## gas-phase dissociative electron attachment e⁻ + MoO2Cl(OtBu) → MoO2Cl + OtBu⁻
PBE0-D3(BJ)//ωB97X-D3(BJ) results
remark: not checked against measurements
thermochemical threshold at 0 K: 2.61 eV

## surface-hydroxylated m-HfO2(001) (7.6 OH_br/nm²), Cl atom (bonded to Hf of the surface; accepting an H bond from O) of reacted SiMe3Cl (split into C3H9Si (on O) and Cl (on Hf)), coverage 0.95 × 10¹⁴ cm⁻²
r2SCAN ΔSCF on r2SCAN+rVV10 geometries results
remark: not checked against measurements; other products may be lower
ΔEB(Cl 2p3/2) vs. Si-bound Cl in SiMe3Cl(g): -2.51 eV
initial-state part of the Cl 2p3/2 shift (relative to Cl bonded to Si in gaseous SiMe3Cl): -0.99 eV
final-state (screening) part of the Cl 2p3/2 shift (relative to Cl bonded to Si in gaseous SiMe3Cl): -1.52 eV